| Crystal | System | Functional | Remark | Result |
|---|---|---|---|---|
| SiHCl3–NiSi(010) adsorption system (nickel/silicon surface termination, Miller indices in the b < a < c setting) | - | optB88-vdW//rev-vdW-DF2 | the same calculation in rev-vdW-DF2 missed its lab check on binding energies; some starts fell apart, so it may be short-lived | harmonic-oscillator adsorption free energy at 10 Pa, 200 °C 0.30 eV; harmonic-oscillator adsorption free energy at 10 Pa, 300 °C 0.56 eV; harmonic-oscillator adsorption free energy at 10 Pa, 400 °C 0.82 eV |
| Zn vacancy with added 2 H near the interface of amorphous Al2O3 on ZnO(11-20) | 2.3 Å into the ZnO from interface 1 | HSE06 | one site in one model; not checked against measurements | passivation reaction energy E_r (products minus reactants) using H2 molecules as the reference, with the Fermi level halfway between the ZnO band edges -5.58 eV |
| β-Si3N4 | P substituting for Si complexed with interstitial O, net spin 1 μB at charge -2 and 0 μB at charge -3, in a metastable form at charge -2 | DD-r2SCAN | it has rearranged away from the named sites; one charge is never the lowest (negative U); from an extrapolated curve; such barriers missed their lab check, and real ones can be far lower | classical barrier for hole capture at charge state -3 (configuration-coordinate diagram) 1.80 eV |
| unsupported 6-cation-layer (111) slab cleaved from ferroelectric o-HfO2 (Pca21) | polar axis c, with 1 × (OH⁻ added on the positive face and H⁺ added on the negative face), doped with 2 Al for Hf and 1 O vacancy per 45 Å² cell, dopants in the middle layers | PBEsol on r2SCAN+rVV10 geometries | not checked against measurements; the doped film is only metastable | reaction energy for Al doping from corundum with monoclinic HfO2 as the by-product 1.296 eV per Al |
| a free-standing (011) film of 8 cation layers cut from polar orthorhombic (Pca21) ZrO2 | polar axis c, with 1 HCl taken up on each face per 38 Å² cell | one-shot HSE06 on r2SCAN+rVV10 orbitals and geometries | not checked against measurements; includes the effect of the field from its faces' net charge; the bare film is only metastable; it may have no barrier to the lower form; only metastable | ΔE per adsorbed HCl with respect to the clean film (negative when adsorption is favored) -2.174 eV |
| initially bare Rh(100), after adsorbing 0.9 I per nm² | 1.15 nm² cell | rev-vdW-DF2//r2SCAN+rVV10 | r2SCAN+rVV10 missed its lab check on level shifts | E_vac − E_F 5.06 eV; Δφ vs. the unmodified surface -0.31 eV |
| amorphous phase of In-Ga-Zn-O with 4:2:3 cation stoichiometry | O atom (bonded to 1 In and 2 Ga; 2.92 Å from the defect) at an O vacancy holding one H (charge -1; as H on metal; the missing O was bonded to 2 In and 2 Zn; nearest metals In at 1.7 Å, In at 2.1 Å, Zn at 2.3 Å, Zn at 2.3 Å and In at 3.2 Å) | r²SCAN | such values missed their lab check; a learned potential made the glass; metals trap two of the electrons, and in HSE06 such forms are almost never as stable as charge +1 | oxygen-17 quadrupolar coupling C_Q 5.47 MHz; η (EFG) 0.81 |
| gas-phase oxidative addition of SiH4 to Ru(tmm)(CO)2 to give RuH(SiH3)(tmm)(CO)2 | tmm: trimethylenemethane | PW6B95-D3(BJ)//ωB97X-D3(BJ) | the same calculation in ωB97M-V missed its lab check on transition metals' reaction enthalpies; a species has a lower, rearranged form; the bond is only partly broken in the product | enthalpy of reaction at 298 K -101.9 kJ/mol |